GaF3 in the amorphous phase, reaction Ga* + 3 F* + 3 C2H6(g) → Ga vacancy + Ga(C2H5)3(g) + 3 HF(g) at a top Ga atom (originally bonded to 5 F), A = 1.39 nm² per surface cell / rev-vdW-DF2//r2SCAN+rVV10 (remark: r2SCAN+rVV10 missed its lab check on which materials etch; one site of one small amorphous model) / net reaction energy per atom removed: 5.44 eV
amorphous In-Ga-Zn oxide (In:Ga:Zn = 2:1:1), O atom (bonded to 2 In and 1 Zn; 3.92 Å from the defect) at an O vacancy with one H 2.9 Å away (charge -1; as H on metal; the missing O was bonded to 2 In, 1 Ga and 1 Zn; the metals nearest to the vacant site are Ga at 1.6 Å, In at 1.9 Å, Zn at 2.3 Å, In at 2.3 Å and Zn at 3.0 Å) / LAK on r2SCAN geometries (remark: such values missed their lab check; a learned potential made the glass; it may ionize in a larger cell; metals trap two of the electrons, and in HSE06 such forms are almost never as stable as charge +1) / ¹⁷O quadrupolar coupling constant C_Q: 4.95 MHz
clean Co(0001), ordered monolayer of the carboxylic acid C12H22O2 (R-COOH → RCOO* + ½ H2, R = undec-10-enyl), 1-molecule cell, 4.76 molecules/nm² / rev-vdW-DF2 (remark: this kind of calculation missed its lab check; such tilts were far too large) / chain tilt with respect to the substrate normal: 32 °
SiO2(101) (α-cristobalite, 4.9 single silanols/nm²), reaction O-BCl2* + H2O2 → O-BCl(OOH)* + HCl (co-reactant's ligand exchange; following O-H* + BCl3 → O-BCl2* + HCl; the grafted B is bonded to one O of the surface), lateral cell size 1.63 nm² / HSE06-D3(BJ)//r2SCAN+rVV10 (remark: r2SCAN+rVV10 missed its lab check on barriers) / barrier height ΔE‡ referenced to the adsorbed reactant state: 0.38 eV / barrier height measured from the separated reactants: -0.41 eV / transition-state energy relative to the adsorbed products: 0.46 eV / overall barrier E_b (biggest climb from any state to a downstream state, up to and including desorption): 0.49 eV
6-atom bismuth cluster on the (111) surface of aluminum, not reacted with the substrate / r2SCAN+rVV10 (remark: this method missed its lab check) / heaped or upright minus flat-lying energy difference: 0.62 eV
anatase TiO2 co-doped with 3 Sb and 1 Li on Ti sites per 16 formula units, lowest-energy configuration found, zero stress / HSE06 on r2SCAN+rVV10 geometries (remark: the same calculation in r2SCAN+rVV10 missed its lab check; the rutile cell can't hold a distortion that may lower it; these methods wrongly put other TiO2 phases below rutile) / E_rel (rutile reference): -7.8 meV per formula unit
InP, C–P complex (C(P)–P(In)), energetically preferred configuration in each charge state / DD-r2SCAN / relaxation volume in charge state 0: -35.6 Å3 / lowest (most negative or least positive) strain derivative of the formation energy among defect orientations, (001) biaxial tension, q = 0: 121 meV/% / biaxial strain coefficient of the defect formation energy ((001) plane, tensile positive), highest value over all orientations, charge state 0: 155 meV/% / rate of change of the formation energy with uniaxial-stress tensile strain along [110], q = 0, lowest value over orientations: 40 meV/% / strain derivative of the defect formation energy for uniaxial stress along [110] (tensile strain positive), charge state 0, maximum over defect orientations: 104 meV/%
GaN, P–F complex (P(N)–F(i)), total magnetic moment 1 μB for q = +2 and 0 μB for q = +1, metastable configuration at q = +1 / DD-r2SCAN + one-dimensional multiphonon theory with HSE06 coupling (remark: it has rearranged away from the named sites; one charge is never the lowest (negative U); other routes probably dominate; depends on where the coupling is taken; such values missed their lab check badly, and real capture can be far faster) / direct NMP electron capture cross section, 300 K, charge state +2: 1.6e-20 cm²
amorphous gallium-zinc oxide (1:5 Ga:Zn), O atom (bonded to 4 Zn; 3.17 Å from the defect) at an O vacancy (charge 0; the missing O was bonded to 1 Ga and 3 Zn; nearest metals Zn at 1.4 Å, Zn at 1.8 Å, Zn at 1.9 Å, Ga at 3.0 Å and Zn at 3.4 Å) / r2SCAN (remark: such values missed their lab check; a learned potential made the glass; includes a lasting rearrangement of the glass) / ¹⁷O quadrupolar coupling constant C_Q: -1.60 MHz / asymmetry parameter of the nuclear quadrupole interaction: 0.28
boron atom adsorbed on the Si/Ti termination of TiSi(210), axes b < c < a, 1.0 B atoms/nm², most stable site / BEEF-vdW on rescaled rev-vdW-DF2 geometries (remark: the same calculation in rev-vdW-DF2 missed its lab check on pure metals) / boron adsorption energy ΔE_ads referenced to BH3(g) − 3/2 H2(g) (negative values are exothermic): 0.70 eV
InAl3As4 (P-43m), Pd at an interstitial site, ordered phase of the alloy / DD-RSH-CAM (remark: a lower state may be missing; less sure for a partly filled d or f shell; this method missed its lab check) / (+1/0) defect level above the top of the valence band: 0.17 eV / (+1/0) defect level below the bottom of the conduction band: 2.08 eV
amorphous gallium-zinc oxide (1:2 Ga:Zn), O atom (bonded to 2 Ga and 1 Zn; 3.45 Å from the defect) at an O vacancy (charge +2; the missing O was bonded to 1 Ga and 3 Zn; nearest metals Zn at 2.3 Å, Zn at 2.4 Å, Zn at 2.7 Å, Ga at 3.0 Å and Ga at 3.5 Å) / r2SCAN (remark: such values missed their lab check; a learned potential made the glass) / ¹⁷O quadrupolar coupling constant C_Q: 5.64 MHz / asymmetry parameter of the nuclear quadrupole interaction: 0.39
C at the coincidence interface of Ru(0001) with TiN(001), one solute atom per 1.01 nm², matched at 16:11 surface cells, rotated by 4.3°, TiN strained by 3.1% and -0.2% / RPBE (remark: the same calculation in r2SCAN missed its lab check; an idealized interface, with no sites tried inside the TiN) / Rice-Wang strengthening energy per solute atom (positive = strengthening, negative = embrittling), solute remaining on the TiN surface: 1.61 eV
HBr/Re(0001), clean surface, undissociated, 0.95 molecules/nm² / r2SCAN+rVV10 (remark: at best metastable, as a reacted form is lower in r2SCAN+rVV10) / shortest interfacial Br-Re bond, adsorbate Br to substrate Re: 2.76 Å / largest Br-H bond length change upon adsorption: 0.020 Å
cubic Y2O3 (Ia-3), Ca on Y's site next to Ge on Y's site, charge +1, spin 1/2, on the Y site with 6 O at a mean 2.28 Å and the Y site with 6 O at a mean 2.28 Å, about C1 symmetry, nucleus: Y with 6 O at 2.24 to 2.36 Å, 4.95 Å from the atom with the most spin / HSE06 / Voronoi spin population of the atom: 0.002 electrons / integrated p spin density inside the atomic PAW sphere: 0.002 electrons / d-orbital spin population in the atom's PAW sphere: 0.001 electrons / f-projected spin magnetization within the atom's PAW sphere: 0.001 electrons
NbAs (I4_1md), self-supporting film (orientation (112), thickness 0.68 nm), asymmetric slab of 6 atomic layers, ordered O adlayer of 3.2 atoms/nm² on the Nb-terminated top surface, T = 300 K, transport along [11-1] / RPBE on rescaled r2SCAN geometries (remark: not checked against measurements; functionals differ widely on its moments; another spin state competes) / Sharvin conductance per unit width: 2.21 G₀/nm / ballistic conductance normalised to cross-sectional area: 0.250 ×10¹⁵ S/m² / per-area ballistic conductance ratio (G/A)/(G/A)_bulk: 7.85 / relative conductivity σ/σ_bulk (constant-τ approximation, same τ for both): 4.38 / majority-spin ballistic conductance fraction G_maj/(G_maj + G_min): 44 %
sapphire (Al2O3), F–Hf complex (F(O)–Hf(Al)), charge 0, atom: F with 2 Al at 1.82 to 1.86 Å, 1 Hf at 2.17 Å and 1 O at 2.31 Å, part of the defect / r2SCAN ΔSCF (remark: such values missed their lab check, which had only other elements) / F 1s BE shift referenced to the fluorine-on-oxygen defect with charge +1: -1.31 eV / F 1s BE shift due to initial-state effects, relative to the F-on-O defect at q = +1: -1.22 eV / core-hole screening contribution to the F 1s binding-energy shift with respect to substitutional F_O with charge +1: -0.09 eV
gaseous AsOF2, name: difluorooxoarsenic / G0W0@ωB97X-D3(BJ)//ωB97X-D3(BJ) (remark: not checked against measurements) / BE of occupied level 13 (levels counted from the highest, degeneracies grouped): 30.2 eV / BE of occupied level 14 (levels counted from the highest, degeneracies grouped): 31.5 eV / BE of occupied level 15 (levels counted from the highest, degeneracies grouped): 37.6 eV / BE of occupied level 16 (levels counted from the highest, degeneracies grouped): 38.3 eV
Sc- and W-codoped o-HfO2 (Pca2₁), Sc at 6.25% and W at 3.12% of the cation sublattice, stress-free cell, one SQS of composition Hf29Sc2WO64, uniform +P to -P reversal, polar ↔ spacer layers / LDA (remark: not checked against measurements) / ΔE(reversed − initial), same dopant site occupancy: 0.9 meV per formula unit / spontaneous polarisation along c, taken as half the switched charge: 56.8 μC cm⁻²
monoclinic HfO2 (P21/c), Sr on Hf's site next to a vacancy of O, charge -1, spin 1/2, on the O site with 3 Hf at a mean 2.08 Å, about C1 symmetry, nucleus: Sr with 6 O at 2.27 to 2.54 Å, part of the defect, 3.74 Å from the atom with the most spin / HSE06 (remark: the isotropic part lacks core polarization) / a_iso(⁸⁷Sr): -61.2 MHz / ⁸⁷Sr anisotropic hyperfine coupling b (A∥ = a + 2b): -6.79 MHz
reaction Hf(N(CH3)2)3(NH)* → Hf(HN(CH3)2)(N(CH3)2)2N* on Hf/N-terminated HfN(100) / r2SCAN+rVV10//rev-vdW-DF2 (remark: this method puts whole depositions too far uphill) / energy change of the surface reaction, each species adsorbed on its own: 0.80 eV
amorphous In-Ta oxide (In:Ta = 5:1) / r2SCAN (remark: a learned potential made the glass; not checked against measurements; sensitive to soft modes) / ionic part of the static dielectric constant: 14.7
aqueous cleavage of the Si-O bond of SiF-O at a bridgehead of the cage Si(OSiH2O)3SiH (a cluster model of SiO2) by H3PO4, 3 extra explicit H2O, [etchant] = 1 M, associative pathway / PBE0-D3(BJ)/SMD//B3LYP-D4 (remark: this method missed its lab check; the change with temperature is unreliable) / log10 of the pseudo-first-order Eyring rate constant per bond in s⁻¹ at 80 °C and 1 mol/L etchant: 2.0 / log10 of the pseudo-first-order Eyring rate constant per bond in s⁻¹ at 160 °C and 1 mol/L etchant: 2.0
freestanding (101)-oriented Hf0.5Zr0.5O2 thin film 8 cation layers thick, cut from the ferroelectric orthorhombic Pca2_1 phase, polarization along c, Hf and Zr on alternating planes, (1×2) surface cell of 74 Å² with 3 OH⁻ bound to the positive side and 3 H⁺ to the negative side / one-shot HSE06 on r2SCAN+rVV10 orbitals and geometries (remark: not checked against measurements; includes the effect of the field from its faces' net charge; the bare film is only metastable) / ΔE_rxn per pair of charges added to the faces (clean-slab reference, H2O consumed, exothermic if negative): -2.061 eV
third transition state in the aqueous oxidation of the Si-Ge bond of Si(OH)2-Ge on an edge of a ten-atom cage cut from silicon and capped with H, as on a (100) face, with Si elsewhere (a cluster model of SiGe) by H2O2, 3 further explicit waters, etchant at 1 mol/L, multistep oxidation; at this point: Ge-O forms, Si-Ge breaks, O-O breaks and 3 H transfers / B3LYP-D4/C-PCM / length of the Si–Ge bond to the leaving group: 2.579 Å / absolute value of the imaginary frequency: 361 cm^-1
BiSbTe3 (P2/m), Bi-site Gd, ordered phase of the alloy / r2SCAN+rVV10 / QTAIM charge of the Gd atom with the defect in the 0 charge state: 1.72 e
anatase TiO2 co-doped with 1 La and 1 V on Ti sites per 16 formula units, most stable of the configurations tested, unstressed P1 structure, axes as in ideal anatase with a ≤ b, single-domain constant-strain values at 0 K / LDA (remark: the same calculation in r2SCAN+rVV10 missed its lab check; the cell is polar, so this may be a frozen ferroelectric's response) / minimum eigenvalue of the total (electronic + ionic) dielectric tensor: 27.7 / middle eigenvalue of the static dielectric tensor: 40.7 / maximum static dielectric eigenvalue ε_max: 115
Zr (P6_3/mmc), Pd substitutional / r2SCAN (remark: not checked against measurements) / heat of solution of Pd from bulk palladium: -0.51 eV
the gas-phase protolysis SiH2I2 + HN(CH3)2 → SiH2IN(CH3)2 + HI / collision-limit rate theory on ωB97M-V//ωB97X-D3(BJ) (remark: this method missed its lab check on rates; no saddle was found, and the real rate may be far lower) / upper-bound log₁₀[k_∞(100 °C)/(cm³ molec⁻¹ s⁻¹)]: -10.9 / upper-bound log₁₀[k_∞(200 °C)/(cm³ molec⁻¹ s⁻¹)]: -10.8 / upper-bound log₁₀[k_∞(300 °C)/(cm³ molec⁻¹ s⁻¹)]: -10.8 / upper-bound log₁₀[k_∞(400 °C)/(cm³ molec⁻¹ s⁻¹)]: -10.7
bare θ-TaN(0001), ending in Ta, ordered monolayer of the phosphonic acid C10H6F17O3P (R-PO(OH)2 → RPO3H* + ½ H2, R = 1H,1H,2H,2H-perfluorodecyl), 3.36 molecules per nm², 1 per cell / r2SCAN+rVV10 on rev-vdW-DF2 geometries (remark: not checked against measurements) / substrate workfunction (WF) before SAM deposition: 5.24 eV
dissociation of adsorbed CH3C(O)2CHC(O)O into adsorbed CH3C(O)2CC(O)O and H on Rh(100) / optB88-vdW//rev-vdW-DF2 (remark: the same calculation in rev-vdW-DF2 missed its lab check) / forward barrier E_a,fwd, referenced to the adsorbed reactant: 0.99 eV
a-InGaZnO4 (low density, 4.75 g/cc), O atom (bonded to 2 Ga and 1 Zn; 2.86 Å from the defect) at an O vacancy (charge +2; the missing O was bonded to 2 In and 1 Ga; nearest metals Ga at 2.1 Å, In at 2.3 Å, In at 3.2 Å, In at 3.2 Å and Zn at 4.0 Å) / LAK on r2SCAN geometries (remark: such values missed their lab check; a learned potential made the glass; includes a lasting rearrangement of the glass) / ¹⁷O quadrupolar coupling constant C_Q: 4.73 MHz